DFT results

InAlAg₂SeS₃ (P1, #1) | TPSSh (remark: doubtful: it includes the strain energy of another functional's geometry) | energy of mixing from Ag2In2SeS3 and Ag2Al2SeS3 in the C2 structure: 1.297 meV/atom